First-principles data

DFT-HSE06 predicts that Ti on B's site in BN (F-43m) (in its lowest form at each charge) (remark: not checked against measurements) has a defect relaxation volume for q = 0 of 12.1 Å3, a slope of the defect formation energy versus biaxial strain in the (001) plane (tensile positive) for charge state 0 of -475 meV/% and a strain derivative of the defect formation energy under uniaxial tension along [110], charge state 0 of -240 meV/%.

DFT-PBEsol predicts that the band of the Si-H stretch of SiH bonded to Ge and two Si (one mode per cell) at the reacting site after the step B2H6(g) → BH3* + BH3(g) (at two bonded surface atoms (bare Ge and bare Ge)) on otherwise H-covered Si(110) (1.3 nm² cell) (remark: the product may have lower forms) has an average interatomic distance in the bonds that stretch of 1.508 Å.

DFT-r2SCAN predicts that an O atom (bonded to 2 In and 1 Ga; to 3 In and 1 Ga without the defect; 2.55 Å from the defect) at an O vacancy (charge +2; the missing O was bonded to 3 In and 1 Ga; nearest metals In at 2.3 Å, In at 2.3 Å, Ga at 2.5 Å, In at 2.9 Å and Ga at 3.6 Å) in indium gallium oxide (amorphous, 1 In per 2 Ga) (remark: such values missed their lab check; a learned potential made the glass; includes a lasting rearrangement of the glass) has a ¹⁷O C_Q of 5.91 MHz and a η (EFG) of 0.19.

r2SCAN on r2SCAN+rVV10 geometries gives the reaction Si-N + CH3OH → Si-OCH3 + H-N of one molecule with one Si-N bond in a-SiOCN (11 at.% H, Si₄₀O₄₀N₁₈C₁₀H₁₄ supercell) (one site chosen for a low TS energy: bond length 1.72 Å, Si under attack bound to 1 O and 3 N, departing N bound to 1 H and 2 Si at 116° and 116° from the bond) (remark: not checked against measurements; the glass is a bond-switching model) a pre-reaction complex (PRC) formation energy from the free gas molecule and the empty glass host of -0.62 eV.

DFT-PBEsol predicts that a single Fe adatom at a close-packed step of Cu(100) (remark: the same calculation in r2SCAN+rVV10 missed its lab check on barriers) has a hop barrier on the terrace at the top of the step of 0.691 eV, a hopping activation energy along the base of the step of 0.401 eV, an E_a for step descent by hopping (initial state at the upper step edge) of 1.109 eV, an Ehrlich-Schwoebel (ES) barrier, hopping mechanism, as descent saddle minus terrace saddle of 0.525 eV, an activation energy for step descent via the exchange mechanism, starting at the upper edge of 0.469 eV and an excess energy of the exchange-descent transition state over the terrace-diffusion transition state of -0.115 eV.

optB86b-vdW on r2SCAN geometries gives Rhᵢ in tungsten (W) (#223) (remark: not checked against measurements) a solution energy of Rh relative to bulk Rh of 6.42 eV.

r2SCAN+rVV10 predicts that La,Si-codoped t-HfO₂ (P42/nmc) with 12.5% La and 6.25% Si on the cation sublattice and 3.12% of O sites vacant for charge compensation (zero stress, one Hf₂₆La₄Si₂O₆₂ special quasirandom structure (SQS)) (remark: the tetragonal cell is distorted, and is tetragonal only on average) has a volume per cation of 34.26 Å3.

r2SCAN-D4//ωB97X-D3(BJ) predicts that the gas-phase dissociative ionization e⁻ + Y(NH2)(OiPr)2 → Y(NH2)(OiPr)⁺ + OiPr + 2 e⁻ (remark: not checked against measurements) has a 0 K thermochemical limit for the reaction of 9.99 eV.

r2SCAN+rVV10//rev-vdW-DF2 predicts that Ir(Me-amd)(CO)2 adsorbed on Ir(111) precovered with 7.4 Si per nm² (1.61 nm² cell, Me-amd: N,N'-dimethylacetamidinate) (remark: the same calculation in rev-vdW-DF2 missed its lab check on clean surfaces; the surface itself rearranges; it binds differently on the clean surface) has a ΔE_ads relative to the clean surface (positive = weaker adsorption) of 0.28 eV.

r2SCAN with HSE06 band edges predicts that Sb_Mg in ordered Mg₀.₁₂₅Zn₀.₈₇₅Se (#216) (atomically ordered alloy) has a zero-phonon transition energy for electron capture by the q = +2 defect of 1.98 eV, a reorganisation energy λ for electron capture by a centre of charge +2 of 0.33 eV, a mean phonon energy ħω for electron capture at q = +2 of 23 meV, a lower-bound Huang-Rhys factor for capture of an electron by the defect with charge +2 of 14.2, a classical electron capture barrier ΔE_b (initial charge +2) of 2.06 eV and a PL FWHM (300 K, electron capture, initial charge +2) of 0.32 eV.

DFT-r2SCAN gives an O atom (bonded to 1 Ga and 3 Zn; 3.22 Å from the defect) at an O vacancy (charge +2; the missing O was bonded to 2 Ga and 1 Zn; nearest metals Zn at 1.8 Å, Ga at 2.1 Å, Ga at 2.6 Å, Zn at 3.0 Å and Ga at 3.3 Å) in gallium zinc oxide (amorphous, 2 Ga per 1 Zn) (remark: such values missed their lab check; a learned potential made the glass) a ¹⁷O C_Q of 2.45 MHz and a η (EFG) of 0.40.

r2SCAN-D4/SMD//B3LYP-D4 gives the aqueous oxidation of the Si-Ge bond of Si(OH)-Ge at a corner of a ten-atom cage cut from silicon and capped with H, as on a (111) face, with Si elsewhere (a cluster model of SiGe) by HO2⁻ (3 further explicit waters, etchant at 1 mol/L, multistep oxidation) (remark: this method missed its lab check) a reactant-complex free energy at 25 °C, referenced to the free reactants of -24.7 kJ/mol, an activation free energy from the separated reactants to the first transition state (Si–O bond formation) at 25 °C of 21.6 kJ/mol, a G(adduct intermediate) − G(separated reactants) at 25 °C of -9.0 kJ/mol, a ΔG‡ of TS2 measured from the separated reactants at 25 °C (Ge–O formation with Si–Ge and O–O scission) of -16.3 kJ/mol and a Gibbs energy ΔG of the post-reactive complex relative to the reactants at infinite separation (25 °C) of -428.3 kJ/mol.

PBEsol on rescaled r2SCAN geometries predicts that a free-standing 0.42 nm thick (11-20) film of Pd2Al3 (P-3m1) (2 atomic layers) has an electronic density of states at the Fermi energy, N(E_F) of 0.750 states/(eV atom).

PBEsol ΔSCF on r2SCAN+rVV10 geometries predicts that an Al atom (bonded to 3 C, and to O of the surface) of intact adsorbed Al(tBu)3 on α-cristobalite SiO₂(101) slab with single (Q3) silanols at a coverage of 4.9 nm⁻² (adsorbate coverage of 0.61 per nm²) (remark: not checked against measurements) has a core-level Al 2p3/2 binding-energy shift (relative to Al bonded to 3 C in gaseous Al(tBu)3) of -1.13 eV.

r2SCAN+rVV10 predicts that perovskite BaTiO₃ with 1 substitutional Al_Ti and 1 interstitial H in 8 formula units (lowest-energy configuration found, zero stress, space group P1) (remark: not checked against measurements) has an average distance from Ba to its bonded neighbors of 2.824 Å, a minimum Ba bond distance d_min of 2.708 Å, an effective coordination number of Ba of 11.8, a maximum Ba displacement from the ideal position of 0.15 Å, an average distance from Ti to its bonded neighbors of 1.955 Å and a minimum Ti bond distance d_min of 1.833 Å.

r2SCAN ΔSCF on r2SCAN+rVV10 geometries gives an F atom (bonded to C; one of 6 alike) of intact adsorbed hexafluoroacetylacetone (enol) on fluorinated wurtzite ZnO(101̄0) (F coverage 11.9 nm⁻²) (adsorbate coverage of 0.75 per nm²) (remark: its lab check passed, but had no case like this; the surface is metastable, as it has a lower form; at best metastable, as a reacted form is lower; a bond of the surface opens) a binding energy E_b of the fluorine 1s level with respect to the vacuum level of the surface without adsorbates (calibrated to one measured line) of 694.57 eV.